{"formula": "In₂O₃", "sg": "No. 12", "xc": "B3PW91", "calculated band gap [eV]": 2.3, "expt.": "In2O3 (cubic bixbyite, Ia-3): band gap 2.9 eV (indirect)"}
{"formula": "BaTiRuO6", "sg": "P-31m", "xc": "PBEsol+DMFT", "calculated band gap [eV]": 0.0}